Calculated properties

Crystal; Method; Remark; Result
the reaction Si(CH3)3(OC(CF3)(CHC(CF3)(O)))* → Si(CH3)2(OC(CF3)(CHC(CF3)(O)))* + CH3* on Cu(111); harmonic transition-state theory on r2SCAN+rVV10//rev-vdW-DF2; the same calculation in rev-vdW-DF2 missed its lab check on barriers; "log₁₀ of the forward rate constant k_f (s⁻¹) at 200 °C -5.2; log₁₀ of the forward rate constant k_f (s⁻¹) at 300 °C -2.1; log₁₀ of the forward rate constant k_f (s⁻¹) at 400 °C 0.2; log10(k_rev/s⁻¹) at 300 °C, per site at unit coverages 1.7; log10 of the reactive sticking coefficient at 300 °C -8.2"
reaction Al(C2H5)2(EtCp)* → Al(C2H5)2* + (EtCp)* on Al-terminated RuAl(100); harmonic transition-state theory on RPBE//rev-vdW-DF2; "an adsorbate's ring lies on the surface, and has nearly left its metal; no saddle, and the path may rise further"; "log₁₀ of the forward rate constant k_f (s⁻¹) at 200 °C 12.7; log₁₀ of the forward rate constant k_f (s⁻¹) at 300 °C 12.7; log₁₀ of the forward rate constant k_f (s⁻¹) at 400 °C 12.7"